Simulation summary

antipolar Pbca HfO$_2$ (100) slab in vacuum (6 cation layers), hkl in the 10.0 × 5.2 × 5.0 Å cell setting, NH-for-O substitution at 1 per 26 Å² on each face / r2SCAN on r2SCAN+rVV10 geometries (remark: not checked against measurements; sensitive to the arrangement of H) / size of the vacuum-level shift from one face to the other: 0.01 eV
a free-standing (100) film of 6 cation layers cut from monoclinic (P21/c) ZrO2, with 2 H2O taken up on each face per 28 Å² cell / HSE06 on r2SCAN+rVV10 geometries (remark: not checked against measurements; sensitive to the arrangement of H) / size of the vacuum-level shift from one face to the other: 0.00 eV / ΔIP vs. bare film (bulk VBM reference, mean of both surfaces): -0.98 eV
M-phase (P21/c) Hf$_{0.5}$Zr$_{0.5}$O$_2$ (111) film with 5 layers of metal ions and vacuum on both sides, alternating Hf/Zr layers, coverage of 6 H$_2$O per 49 Å² surface cell on each side / PBEsol on r2SCAN+rVV10 geometries (remark: not checked against measurements; some molecules are loosely bound and turn easily; sensitive to the arrangement of H) / size of the vacuum-level shift from one face to the other: 0.04 eV